Within HSE06, ordered Sc$_{0.75}$Al$_{0.25}$N (space group Cmmm, #65) (+2% uniaxial strain along [001], other dimensions held) is found to have a calculated minimum direct energy gap of 1.231 eV.

An isolated sheet of hafnium silicon telluride was studied in r²SCAN, where its lowest ω$_{opt}$(Γ) (< 0 if imaginary) equals 59.52 cm^-1.